DFT results

Compound	Symmetry	Theory	B$_{0}$ [GPa]
NiGe$_{2}$	Fm-3m, #225	r²SCAN	123
W$_{4}$GeC$_{2}$As	P-6m2, #187	MACE-MPA-0 (machine-learned potential)	225